Crystal & Case & Functional & Remark & Surface stress along the cell's 5.04 Å edge (positive if tensile) [N/m] & Surface stress perpendicular to the cell's 5.04 Å edge (positive if tensile) [N/m] & Magnitude of the shear surface stress along the cell's 5.04 Å edge [N/m] \\
\hline
unsupported 6-cation-layer HfO$_2$ (001) slab cleaved from the tetragonal P42/nmc phase & reference cell for hkl: 3.6 × 3.6 × 5.2 Å, adsorbate loading per face: 2 HF per 25 Å² & r2SCAN+rVV10 & not checked against measurements; it may have no barrier to the lower form; only metastable & -3.28 & -2.84 & 0.28 \\